| crystal | method | remark | result |
|---|---|---|---|
| Mg adatom on Rh(111) | transition-state theory on PBEsol | the same calculation in r2SCAN+rVV10 missed its lab check on barriers | rate per path of hopping in the easiest direction (25 °C) 1e+11 s⁻¹ |
| single Pt adatom on a pseudomorphic Ag overlayer two atomic layers thick on Pt(111) | transition-state theory on PBEsol | not checked against measurements; the added element's arrangement is assumed; only a scale, as the barrier is under 3 kT | rate per path of hopping in the easiest direction (25 °C) 3.1e+11 s⁻¹; rate per path of hopping in the easiest direction (100 °C) 4.4e+11 s⁻¹; rate per path of hopping in the easiest direction (250 °C) 6.6e+11 s⁻¹; rate per path of hopping in the easiest direction (400 °C) 8.2e+11 s⁻¹ |
| adsorbed Co monomer on Al(111) stretched biaxially by 1.5% | transition-state theory on RPBE | not checked against measurements; a lower route may have been missed; the adatom is metastable, as it's lower once it enters or rearranges the surface; functionals disagree on its spin; the prefactor is assumed, and may be tenfold off | rate per path of hopping in the easiest direction (25 °C) 1.7e+07 s⁻¹; rate per path of hopping in the easiest direction (100 °C) 2.8e+08 s⁻¹; rate per path of hopping in the easiest direction (250 °C) 7.4e+09 s⁻¹; rate per path of hopping in the easiest direction (400 °C) 4.8e+10 s⁻¹ |
| single rhenium adatom on a bare TaC(100) surface | transition-state theory on r2SCAN+rVV10 | this method missed its lab check on barriers; functionals disagree on its spin | rate per path of hopping in the easiest direction (25 °C) 180000 s⁻¹; rate per path of hopping in the easiest direction (100 °C) 3.8e+06 s⁻¹; rate per path of hopping in the easiest direction (250 °C) 1.2e+08 s⁻¹; rate per path of hopping in the easiest direction (400 °C) 8.4e+08 s⁻¹ |
| a single In adatom on monolayer MoTe2 | transition-state theory on HSE06//r2SCAN+rVV10 with r2SCAN+rVV10's prefactor | the same calculation in r2SCAN+rVV10 missed its lab check on barriers | rate per path of hopping in the easiest direction (25 °C) 5.9e+09 s⁻¹; rate per path of hopping in the easiest direction (100 °C) 1.8e+10 s⁻¹; rate per path of hopping in the easiest direction (250 °C) 6.5e+10 s⁻¹ |
| a single Pt adatom on Au(111) under 1.5% of biaxial compression | transition-state theory on RPBE with r2SCAN+rVV10's prefactor | not checked against measurements | rate per path of hopping in the easiest direction (25 °C) 3.6e+10 s⁻¹; rate per path of hopping in the easiest direction (100 °C) 8.1e+10 s⁻¹ |
| adsorbed Co monomer on Ag(111) stretched biaxially by 1.5% | transition-state theory on RPBE with r2SCAN+rVV10's prefactor | not checked against measurements; only a scale, as the barrier is under 3 kT | rate per path of hopping in the easiest direction (25 °C) 3.7e+11 s⁻¹; rate per path of hopping in the easiest direction (100 °C) 5.3e+11 s⁻¹; rate per path of hopping in the easiest direction (250 °C) 7.9e+11 s⁻¹; rate per path of hopping in the easiest direction (400 °C) 9.9e+11 s⁻¹ |
| lone titanium adatom on monolayer WSe2 | transition-state theory on PBEsol with r2SCAN+rVV10's prefactor | the same calculation in r2SCAN+rVV10 missed its lab check on barriers; a closer site of lower spin may have been missed | rate per path of hopping in the easiest direction (25 °C) 4400 s⁻¹; rate per path of hopping in the easiest direction (100 °C) 340000 s⁻¹; rate per path of hopping in the easiest direction (250 °C) 4.9e+07 s⁻¹; rate per path of hopping in the easiest direction (400 °C) 7.7e+08 s⁻¹ |